r2SCAN run on missing O atom with 2 H atoms added, near the boundary of amorphous Al2O3 on amorphous InGa3Zn2O8, 1.2 Å into the a-Al2O3 from interface 1 (remark: one site in one model; a nearby site is lower; a lower state of another sort isn't counted; includes a wider rearrangement of the stack; a lower structure may be missing; not checked against measurements) finished: H binding energy, positive when bound, referenced to 2 separate H_i 4.1 Å into a-Al2O3, EF at the CBM of a-InGa3Zn2O8 = 0.11 eV
scalar-relativistic ωB97M-V run on neutral As atom interacting with a neutral Mo atom in vacuum, lowest-energy spin-unrestricted solution found (remark: unlike r2SCAN's) finished: net unpaired electron count at an internuclear distance of 1.3 Å = 1